Computed values

We ran DFT-r2SCAN on Hf6CoBi2 (P-62m) and found that its superconducting Tc (mu* = 0.10) is 1.8 K and its superconducting Tc (mu* = 0.16) is 0.67 K.